We ran DFT-LDA on a freestanding sheet of monoclinic SiSTe (space group P2<sub>1</sub>/c, no. 14) (1 layer) (remark: doubtful: it includes the strain energy of another functional's geometry) and found that its formation energy is -0.29 eV/atom.
When trigonal In<sub>3</sub>GaSe<sub>4</sub> (space group P3m1, no. 156) is calculated with r²SCAN+rVV10 (remark: doubtful: it includes the strain energy of another functional's geometry), the formation energy is -0.64 eV/atom.